Simulation summary

Q: What does r2SCAN give for YSc2Hf3Ir6 in Immm?
A: The bulk modulus is 190 GPa.

Q: What does PBEsol give for TiCu3 in P63/mmc?
A: The bulk modulus is 157 GPa.

Q: What does rVV10 give for NbOBrI2 in C2?
A: The bulk modulus is 21 GPa.

Q: What does AM05 give for Ba2Sr2O3 in Cmm2?
A: The bulk modulus is 43 GPa.

Q: What does PBEsol give for Hf3GeN2 in P63/mmc?
A: The bulk modulus is 208 GPa.

Q: What does MACE-MPA-0 (machine-learned potential) give for ZrNb2VN4 in Imm2?
A: The bulk modulus is 266 GPa.

Q: What does PET-MAD-S 1.6+D3(BJ) (machine-learned potential) give for ZrPtSi in P-62m?
A: The bulk modulus is 175 GPa.

Q: What does PBEsol give for NbV3Cr2Co2 in I4mm?
A: The bulk modulus is 224 GPa.

Q: What does rigid-ion Morse (force field) give for Mn2Sn3O8 in C2/m?
A: The bulk modulus is 108 GPa.

Task: estimate the PET-OMAD-S (machine-learned potential) result for Y3Rh2Sn in P4/mmm.
Answer: bulk modulus 86 GPa

Q: What does PBEsol give for Fe3Pd2 in P4/mmm?
A: The bulk modulus is 203 GPa.

Q: What does PBEsol give for Mg2Ge2SbAs2P in C2?
A: The bulk modulus is 56 GPa.

Task: estimate the r2SCAN result for CsKSe in P4/nmm.
Answer: bulk modulus 16 GPa

Task: estimate the PBEsol result for RuCoNi2 in P-6m2.
Answer: bulk modulus 253 GPa

Task: estimate the PBEsol result for Sc2SbTe in P63/mmc.
Answer: bulk modulus 72 GPa

Q: What does SevenNet-l3i5 (machine-learned potential) give for CoAl3 in P-3m1?
A: The bulk modulus is 109 GPa.

Task: estimate the PBEsol result for CaFeIrP2 in I-4m2.
Answer: bulk modulus 137 GPa

Q: What does PET-OMat-S (machine-learned potential) give for TiNbNi in Ima2?
A: The bulk modulus is 156 GPa.

Q: What does PBEsol give for Cs2Ga3 in I4/mmm?
A: The bulk modulus is 20 GPa.

Task: estimate the PET-OMat-S (machine-learned potential) result for HfTaC2 in P4/nmm.
Answer: bulk modulus 269 GPa

Task: estimate the PBEsol result for TaNbP2 in Pc.
Answer: bulk modulus 211 GPa

Q: What does PBEsol give for Nb3Ni in Pm-3n?
A: The bulk modulus is 198 GPa.

Task: estimate the SG4 result for Mg3LaAl8 in P3m1.
Answer: bulk modulus 67 GPa

Q: What does EAM (force field) give for Co2Pd2Ni5 in C2/m?
A: The bulk modulus is 162 GPa.